First-principles data

formula & space group & system & functional & remark & result \\
\hline
FeNiB & Ima2 & +3.6% isotropic strain within the (001) plane & DFT-PBEsol & - & longest center-to-vertex distance in the Fe coordination polyhedron 2.821 angstrom; ε_⊥ (normal to the (001) plane) -3.122 % \\
KBaHfNbO6 & F-43m & - & MACE-MPA-0 (machine-learned potential) & - & Voigt–Reuss–Hill shear modulus 98.06 GPa; Hill Young's modulus E_H 244.8 GPa; c11 315.3 GPa; c12 85.08 GPa; c44 88.10 GPa; Poisson's ratio (Voigt–Reuss–Hill average) 0.248 \\
ordered Ga0.375Al0.625N & Cm & -1.5% isotropic strain within the (001) plane & DFT-PBEsol & - & hole eff. mass (directional harmonic avg.) 0.641 m0; energy difference ΔE with respect to the unstrained lattice 6.162 meV/atom; mean in-plane stress σ_∥ (positive = tensile) -6.053 GPa \\
Ag2CuAl2 & Immm & +1% isotropic strain within the (001) plane & DFT-PBE & - & longest center-to-vertex distance in the Al coordination polyhedron 3.011 angstrom; ε_⊥ (normal to the (001) plane) -0.656 % \\
Pd & - & - & LDA (VWN) & - & near-Fermi-level density of states (DOS, window half-width ≈ 0.2 eV) 2.244 states/eV per atom; avg. Fermi velocity v_F 2.791 10⁵ m/s \\
Cd2GeSiO6 & R3 & uniaxial strain ε = +1.6% along [0001] & DFT-r2SCAN & - & minimum optical phonon frequency ω_min at the Γ point (imaginary modes negative) 113.4 1/cm; direction-averaged optical dielectric constant 4.019; orientationally averaged refractive index in the long-wavelength limit 2.005; optical anisotropy Δn (n_e − n_o) 0.071 \\
Ga2B3N4As & R3m & +2.4% isotropic strain within the (0001) plane & PBE+D3(BJ) & - & average volume per atom 9.9 Å³/atom \\
zinc-blende Sn0.5Ge0.5 & - & - & SevenNet-0 (machine-learned potential) & - & E − E(P3m1) -17.60 meV/atom \\
Mn2FeNi9 & Cmmm & - & MACE-MPA-0 (machine-learned potential) & without LO-TO splitting & maximum zone-center phonon frequency (no LO-TO splitting) 270 1/cm \\
ThPt2Si2 & I4/mmm & lattice fixed to that of ThNi2Si2 & DFT-PBEsol & - & near-Fermi-level density of states (DOS, window half-width ≈ 0.2 eV) 0.496 states/eV per atom \\
GeSe & - & nanosheet & DFT (LDA) & - & electron affinity χ 3.61 eV \\
ordered Sn0.75Ge0.25O2 & P2/m & - & DFT (LDA) & - & calculated lowest direct band-gap energy E_dir 0.292 eV \\